Calculated properties

According to r2SCAN+rVV10, Mn<sub>2</sub>SrO<sub>4</sub> (space group Ama2, No. 40) has a largest atomic moment of 3.16 μB, a magnetisation of 0.00 T and a lead of parallel spins over the best other order of -46 meV per magnetic atom.